First-principles data

When monoclinic Pt3CoSi4 in Pm, monoclinic is calculated with PET-OMat-S (machine-learned potential) (remark: without LO-TO splitting), the top optical phonon is 441 cm-1.
When LaFePtSn2 in I-4m2 is calculated with MACE-MPA-0 (machine-learned potential) (remark: without LO-TO splitting), the top optical phonon is 181 cm-1.
When CdSnO2 in P4mm is calculated with r²SCAN+D3(BJ) (remark: without LO-TO splitting), the top optical phonon is 501 cm-1.
We ran PET-OMAD-S (machine-learned potential) on rhombohedral ordered Cd0.2Hg0.8S in R3m, rhombohedral (remark: without LO-TO splitting) and found that its top optical phonon is 284 cm-1.
When Ni2Si in Fm-3m is calculated with GFN1-xTB (tight binding) (remark: without LO-TO splitting), the top optical phonon is 224 cm-1.
When tetragonal ordered Hf0.5Zr0.5O2 in P-4m2, tetragonal (at 4 GPa) is calculated with DFT-PBEsol (remark: without LO-TO splitting), the top optical phonon is 671 cm-1.
We ran SevenNet-l3i5 (machine-learned potential) on Ag2CuSn in Pmm2 (remark: without LO-TO splitting) and found that its top optical phonon is 152 cm-1.
We ran SevenNet-0 (machine-learned potential) on Sc2InN3 in I4/mmm (-2.25% uniaxial strain along [001]) (remark: without LO-TO splitting) and found that its top optical phonon is 563 cm-1.